Simulation summary

## β-Si$_3$N$_4$ (#176), vacancy–H complex (V$_{\mathrm{N}}$–H$_{\mathrm{i}}$), charge +1, spin 1/2, on the N site with 3 Si at a mean 1.73 Å, about Cs symmetry, nucleus: N with 3 Si at 1.71 to 1.75 Å, 1.71 Å from the atom with the most spin, mean of 2 alike
r2SCAN on HSE06 geometries results
remark: this charge is never the stable one; in a test radical the isotropic part was over 25% off the all-electron value
isotropic ¹⁴N hfcc: 12.9 MHz
dipolar hyperfine coupling T of ¹⁴N (A∥ = A$_{iso}$ + 2T): 2.09 MHz

## GaN, W interstitial, charge +3, spin 1/2, about Cs symmetry, nucleus: N with 3 Ga at 1.96 to 1.98 Å and 1 W at 1.98 Å, 1.98 Å from the atom with the most spin, mean of 2 alike
HSE results
isotropic ¹⁴N hfcc: -2.90 MHz
dipolar hyperfine coupling T of ¹⁴N (A∥ = A$_{iso}$ + 2T): 3.17 MHz
quadrupolar coupling constant C$_Q$ for nitrogen-14: 0.98 MHz
EFG asymmetry (V$_{xx}$ − V$_{yy}$)/V$_{zz}$: 0.60
Voronoi spin population of the atom: 0.051 electrons
s contribution to the site's PAW-sphere spin magnetisation: -0.001 electrons